DFT results

Task: estimate the r2SCAN shifted to the HSE06 gap result for HgBaP₂O₇ (P1̄).
Answer: static refractive index n(0) 1.75, optical dielectric constant 3.05, index of refraction at 589 nm 1.77, static electronic birefringence 0.044, refractive-index anisotropy at 589 nm 0.050 and V_d 47

Q: What does r2SCAN shifted to the HSE06 gap give for OsBa₂RbO₅ (Immm)?
A: The static refractive index n(0) is 2.19, the optical dielectric constant is 4.78, the index of refraction at 589 nm is 2.39, the static electronic birefringence is 0.328, the refractive-index anisotropy at 589 nm is 0.651 and the direct optical absorption onset E_onset at 1 μm⁻¹ is 2.61 eV.